DFT results

AgCd2GaS4 in I-42m, Al substituting for Cd, 1 in 8 by r2SCAN => calculated widest gap near the Fermi level 1.492 eV, calculated gap between filled and empty levels 0.000 eV [lab value: AgCd2GaS4 (orthorhombic): optical gap 2.15 eV (300 K, n-type)]
In₃GaP₃As in Amm2, no. 38, mercury dopant on a gallium site (HgGa), sublattice concentration 1/4 by r2SCAN => calculated widest gap near the Fermi level 0.653 eV, calculated gap between filled and empty levels 0.000 eV